crystal, space group, system, theory, result
K₄Ga₄Sn₁₂Ge₇, "P-43n, #218", temperature: 300, r²SCAN, "maximum directional lattice thermal conductivity at 300 K from the Boltzmann transport equation with r2SCAN 1.14 W/m-K; direction-averaged phonon thermal conductivity of the isotopically pure crystal at 300 K from the Boltzmann transport equation with r2SCAN 1.15 W/m-K; 4-phonon to total scattering rate ratio τ_4ph⁻¹/τ_tot⁻¹ for heat-carrying modes at 300 K (r2SCAN) 17 %; cutoff MFP giving half of the total lattice thermal conductivity at 300 K by the BTE with the r2SCAN meta-GGA 62.3 nm; BTE-calculated LTC along the a axis at 300 K using r2SCAN 1.14 W/m-K; lattice contribution to the thermal conductivity along b at 300 K (Boltzmann transport, r2SCAN meta-GGA) 1.14 W/m-K"
BiInSnGeTe₆, "P-3, #147", temperature: 300, r2SCAN+rVV10, "maximum directional lattice thermal conductivity at 300 K from the Boltzmann transport equation with r2SCAN 1.83 W/m-K; direction-averaged phonon thermal conductivity of the isotopically pure crystal at 300 K from the Boltzmann transport equation with r2SCAN 1.43 W/m-K; relative weight of four-phonon processes in the scattering of heat-conducting phonons at 300 K (r2SCAN Boltzmann transport) 7.3 %; cutoff MFP giving half of the total lattice thermal conductivity at 300 K by the BTE with the r2SCAN meta-GGA 43.0 nm; BTE-calculated LTC along the a axis at 300 K using r2SCAN 1.83 W/m-K; lattice contribution to the thermal conductivity along b at 300 K (Boltzmann transport, r2SCAN meta-GGA) 1.83 W/m-K"
MgBe₄Se₅, "P2₁, #4", -, r2SCAN+rVV10, maximum directional lattice thermal conductivity at 300 K from the Boltzmann transport equation with r2SCAN 25.86 W/m-K
BeB₂O₄, "P2₁/c, #14", -, r²SCAN, maximum directional lattice thermal conductivity at 300 K from the Boltzmann transport equation with r2SCAN 132.50 W/m-K
Sr₃Ta₂O₈, "C2/c, #15", -, r²SCAN, maximum directional lattice thermal conductivity at 300 K from the Boltzmann transport equation with r2SCAN 4.46 W/m-K
LiBe₂AlGe₄S₈Cl₈, "C2, #5", -, r²SCAN, maximum directional lattice thermal conductivity at 300 K from the Boltzmann transport equation with r2SCAN 0.71 W/m-K
Cs₄Si₄Te₃Se₇, "Cc, #9", -, r2SCAN+rVV10, maximum directional lattice thermal conductivity at 300 K from the Boltzmann transport equation with r2SCAN 0.30 W/m-K
Cu₂CdGeTe₂S₂, "C2, #5", -, r²SCAN, maximum directional lattice thermal conductivity at 300 K from the Boltzmann transport equation with r2SCAN 3.92 W/m-K